Q: What does ωB97M-V//ωB97X-D3(BJ) give for the gas-phase release of a singly charged oxygen cation from PdOBr⁺ to form PdBr (remark: not checked against measurements; a ground state's spin is unsure; spin-contaminated)?
A: The dissociation energy at 0 K is 6.06 eV.

Task: estimate the ωB97M-V//ωB97X-D3(BJ) result for the gas-phase reaction ReO3H⁻ → ReO3⁻ + H (remark: not checked against measurements).
Answer: dissociation energy at 0 K 1.64 eV